PBEsol predicts that Pt grain-boundary diffusion in fcc Cu along the Σ5 (310)[001] symmetric tilt boundary (remark: the same calculation in r2SCAN missed its lab check) has a segregation energy from the energetically most favorable site in bulk copper (negative if exothermic) of -0.37 eV.